Crystal, Space group, System, Functional, Remark, Result
Na3MnO4, Pmn21, interstitial He, r²SCAN, in a cell of 16 atoms, He binding energy (one added atom) -0.26 eV; ΔV_rel(He_i) 3.0 Å³
ZrNiP2, P4/nmm, interstitial He, r²SCAN, in a cell of 16 atoms, He binding energy (one added atom) -2.57 eV; ΔV_rel(He_i) 7.5 Å³
Y2TeO6, P42/mnm, interstitial He, r²SCAN, -, He binding energy (one added atom) -0.54 eV; ΔV_rel(He_i) -20.7 Å³; change in total magnetic moment of the cell on adding one He atom 0.00 μ_B
KNaLa₂V₂O₈, P4mm, helium interstitial defect, r²SCAN, -, He binding energy (one added atom) -0.37 eV; ΔV_rel(He_i) 5.4 Å³; change in total magnetic moment of the cell on adding one He atom 0.00 μ_B
orthorhombic NaTaO₃, Pnma, helium interstitial defect, r²SCAN, in a cell of 20 atoms, He binding energy (one added atom) -1.13 eV; ΔV_rel(He_i) 6.5 Å³
PaPt2In, Amm2, interstitial He, r²SCAN, -, He binding energy (one added atom) -1.99 eV; ΔV_rel(He_i) 6.4 Å³; change in total magnetic moment of the cell on adding one He atom 0.00 μ_B
K₂SiO₃, Cmce, helium interstitial defect, r²SCAN, -, He binding energy (one added atom) -0.43 eV; ΔV_rel(He_i) 7.2 Å³
Ti₆ON₂, P3̄1m, helium interstitial defect, r²SCAN, -, He binding energy (one added atom) -2.56 eV; ΔV_rel(He_i) 3.8 Å³; change in total magnetic moment of the cell on adding one He atom 0.00 μ_B
Lu4Zr2Nb4GeC8, P2/m, interstitial He, r²SCAN, in a cell of 38 atoms, He binding energy (one added atom) -0.77 eV; ΔV_rel(He_i) 4.8 Å³
Hf₃Ta₃N₈, P6̄, helium interstitial defect, r²SCAN, -, He binding energy (one added atom) 0.56 eV; ΔV_rel(He_i) -1.1 Å³; change in total magnetic moment of the cell on adding one He atom 0.00 μ_B
NaTaN₂, R3, helium interstitial defect, r²SCAN, -, He binding energy (one added atom) -0.05 eV; ΔV_rel(He_i) 0.2 Å³; change in total magnetic moment of the cell on adding one He atom 0.00 μ_B
Sr3Pd3AlH12, R-3m, interstitial He, r²SCAN, -, He binding energy (one added atom) -0.15 eV; ΔV_rel(He_i) 1.6 Å³; change in total magnetic moment of the cell on adding one He atom 0.00 μ_B
YNb₃O₆, P6₃22, helium interstitial defect, r²SCAN, in a cell of 20 atoms, He binding energy (one added atom) -0.44 eV; ΔV_rel(He_i) 2.1 Å³
Sc₂CSe, P6₃/mmc, helium interstitial defect, r²SCAN, -, He binding energy (one added atom) -2.22 eV; ΔV_rel(He_i) 5.7 Å³; change in total magnetic moment of the cell on adding one He atom 0.00 μ_B
BaNb8O14, Pbam, interstitial He, r²SCAN, -, He binding energy (one added atom) -1.16 eV; ΔV_rel(He_i) 3.0 Å³; change in total magnetic moment of the cell on adding one He atom 0.00 μ_B
Sc₄InN₃, P6₃/mmc, helium interstitial defect, r²SCAN, -, He binding energy (one added atom) -2.33 eV; ΔV_rel(He_i) 4.8 Å³; change in total magnetic moment of the cell on adding one He atom 0.00 μ_B